DFT results

* cation-ordered orthorhombic zinc titanium nitride: DFT (r2SCAN) ΔH_f -1.06 eV per atom
* Ta3GaN (space group Cmcm, #63): DFT (r2SCAN) ΔH_f -0.72 eV per atom
* ZrPtSn (space group F-43m, #216): DFT (r2SCAN) volumetric mass density 10.37 g/cm^3, decomposition energy (negative if stable) -267 meV per atom, E_coh 6.03 eV per atom
* Li2Mn3O7 (space group P-1, #2): PBEsol+DMFT at 600 K, paramagnetic largest equal-time local moment ⟨m_z²⟩^(1/2) from dynamical mean-field theory (DMFT) 3.14 μB, largest long-lived local moment of the paramagnet along a single axis from dynamical mean-field theory 2.94 μB, calculated paramagnetic-phase band gap from dynamical mean-field theory 2.1 eV